First-principles data

Zn vacancy in BaZnO2 (P3121) (in the growth that favours it most) was studied in r2SCAN with HSE06 band edges (remark: further charges may be stable), where its formation energy with Fermi level at valence band top (charge +2) equals 1.51 eV, its formation energy with Fermi level at valence band top (charge +1) equals 1.86 eV, its formation energy with Fermi level at valence band top (charge -1) equals 4.06 eV and its formation energy with Fermi level at valence band top (charge -2) equals 5.47 eV.
Within DFT (r2SCAN), the (011) face of orthorhombic MnRu₄Ta₃ (Pmmm) (terminated by half a layer of MnRu over TaRu) is found to have a work function of 3.99 eV.
Within r2SCAN+rVV10, the (0001) surface of Sn2TeSe (R3m) (ending in Sn over Te and, on the other side, ending in Se over Sn) is found to have a mean surface energy of 0.36 J/m² and a mean tensile surface stress averaged over directions of 1.9 N/m.
The (011̄1) face of trigonal Bi₂Mg₄O₉ (P3̄c1) (terminated by O over Mg and O) was studied in DFT (r2SCAN), where its surface energy equals 1.55 J/m².
A calcium-site vacancy in monoclinic Al₂Ca₄O₁₁Si₂ (C2) (crystallographic site 2a located at 0, 0, 0) was studied in r2SCAN with HSE06 band edges (remark: further charges may be stable), where its zero phonon line (electron capture at charge -1) equals 4.77 eV, its relaxation energy (electron capture at charge -1) equals 1.25 eV, its mean phonon energy (electron capture at charge -1) equals 69 meV, its lower bound on the Huang Rhys factor (electron capture at charge -1) equals 18.2, its classical barrier to nonradiative capture (electron capture at charge -1) equals 2.48 eV and its emission peak if radiative (electron capture at charge -1) equals 3.52 eV.
Within DFT (r2SCAN), diffusion of the Sn_Si-V_Si complex in 4H-CSi (P6₃mc) (net charge 0, unpaired electrons: 2) is found to have a migration barrier (within the (0 0 1) plane) of 5.75 eV and a top of the highest hop in which the guest moves of 4.53 eV.
Within DFT (r2SCAN), the (101) face of tetragonal AsMn₂ (P4/nmm) (terminated by As over Mn) is found to have a work function of 4.75 eV.
The (001) face of orthorhombic CdMg (Pmma) (terminated by Cd over Mg) was studied in DFT (r2SCAN), where its tensile surface stress averaged over directions equals 0.3 N/m.
TaMoS4 (Cm) was studied in r2SCAN+rVV10, where its theoretical least direct gap equals 0.31 eV and its theoretical band gap with spin-orbit coupling equals 0.00 eV.
The (110) face of monoclinic AgGaSeTe (Cc) (terminated by Ag over Te and Ag, from the bulk band edges) was studied in r2SCAN+rVV10, where its electron affinity equals 4.26 eV.
Within DFT (r2SCAN), tetragonal AlAu₂GaY (P4/nmm) is found to have an energy of formation of -0.74 eV per atom.
A neutral nitrogen-site vacancy in cubic Al₃GaN₄ (P4̄3m) (N-rich) was studied in DFT (r2SCAN), where its defect formation energy equals 5.69 eV.
A complex of aluminum-site titanium and hydrogen in an interstitial position in alpha-Al₂O₃ (R3̄c) was studied in hybrid DFT (HSE06) (remark: shallow levels aren't counted), where its highest stable charge equals 2 e and its lowest stable charge equals -2 e.
The (100) face of orthorhombic Li₂Nd₂Si₃ (Cmcm) (terminated by Li₂Nd₂Si₃ over Li₂Nd₂Si₃) was studied in DFT (r2SCAN), where its tensile surface stress averaged over directions equals 0.1 N/m.
Within DFT (r2SCAN), O on P's site next to a vacancy of Ga in zinc-blende GaP (F-43m) (remark: v_Ga can rearrange into a lower defect) is found to have a binding energy (positive if they attract) (O_P(+1) + v_Ga(-1) → O_P–v_Ga(0)) of 1.81 eV, a binding energy (positive if they attract) (O_P(+1) + v_Ga(-2) → O_P–v_Ga(-1)) of 2.08 eV and a binding energy (positive if they attract) (O_P(+1) + v_Ga(-3) → O_P–v_Ga(-2)) of 2.35 eV.
monoclinic AgO was studied in DFT (r2SCAN), where its nearest neighbours (Ag–O) equals 2.03 Å.
A bromine antisite on the nitrogen site in α-BrNTi (Pmmn) was studied in r2SCAN+rVV10 with HSE06 band edges (remark: further charges may be stable), where its transition level above valence band (+2/+1) equals 1.56 eV, its transition level below conduction band (+2/+1) equals 0.04 eV and its transition level below conduction band (+1/0) equals 0.01 eV.
The (001) face of orthorhombic MgRh₃Sr₃ (Cmcm) (terminated by SrRh over Sr) was studied in DFT (r2SCAN), where its work function equals 2.70 eV.
Within DFT (r2SCAN), the (111) surface of Mg3Hf2ZrN6 (C2/m) (ending in MgHfN2 over MgZrN2) is found to have a tensile surface stress averaged over directions of 0.4 N/m.
Within hybrid DFT (HSE06), a complex of zinc-site silver and oxygen-site nitrogen in OZn is found to have a binding energy (positive if they attract) (Fermi level at mid-gap) of 0.75 eV, a binding energy (positive if they attract) (Fermi level at the conduction band's bottom) of -0.40 eV and a binding energy (positive if they attract) (between neutral defects) of 0.87 eV.
Within DFT (r2SCAN), the (100) surface of CoRhAs (Pnma) (ending in Rh over Co) is found to have a tensile surface stress averaged over directions of 0.2 N/m.
Within DFT (r2SCAN), the (0001) face of rhombohedral Ag₂Sr₃ (R3̄) (terminated by 3 Sr over 3 Ag) is found to have a work function of 2.64 eV.
The (101̄4) face of rhombohedral F₆InSc (R3̄) (terminated by 2 F over ScInF₂, from the bulk band edges) was studied in hybrid DFT (HSE06), where its ionization potential equals 12.98 eV.
The (102) face of chalcopyrite CuGaS₂ (terminated by CuGaS₂ over CuGaS₂) was studied in DFT (r2SCAN), where its outer atoms move out from slab middle (Cu) equals -0.46 Å.